First-principles data

cubic Mg4Ga6Se13 (space group I-43m) by r2SCAN+rVV10 → magnetization M 0.0 μ_B/atom